Simulation summary

Calculations on HfCl4 adsorbed on α-quartz SiO2(10-10) with 7.6 vicinal silanols per nm² (molecular adsorbate, areal density 0.76 nm⁻²) with r2SCAN+rVV10 yield a deformation energy of the surface of 0.30 eV, an adsorbate preparation energy of 0.47 eV, an adsorbate-surface interaction energy relative to the deformed fragments of -1.79 eV, a nonlocal dispersion contribution to the adsorption energy of -0.39 eV, an adsorption ΔZPE of 0.02 eV and a largest harmonic wavenumber of the adsorbed species of 381 cm-1.
With r2SCAN+rVV10, we obtain for atomic N on Cl/Si(111) with a single Cl bonded to each top Si atom (coverage of 0.87 nm⁻²) (remark: a bond of the surface opens) a deformation energy of the surface of 2.76 eV, an adsorbate-surface interaction energy relative to the deformed fragments of -6.72 eV, a nonlocal dispersion contribution to the adsorption energy of -0.11 eV, an adsorption ΔZPE of 0.11 eV and a largest harmonic wavenumber of the adsorbed species of 898 cm-1.